Calculated properties

LAK on r2SCAN geometries run on amorphous multicomponent oxide with In, Ga and Zn cations in a mole ratio of 5:1:6, O atom (bonded to 3 In and 1 Zn; 3.97 Å from the defect) at interstitial H (charge +1; as a hydroxyl; nearest metals Ga at 2.6 Å, In at 2.7 Å, In at 2.8 Å, In at 2.9 Å and Zn at 3.3 Å) (remark: such values missed their lab check; a learned potential made the glass) finished: nuclear quadrupole coupling constant C_Q of ¹⁷O = 3.31 MHz